MgGaF5 (C2221), gap: G0W0, wavelength: 157, thickness: 500 by r2SCAN with independent particles and G0W0's gap, at 157 nm => refractive index at 157 nm, if that lies below the direct gap 1.45, birefringence at 157 nm, if that lies below the direct gap 0.008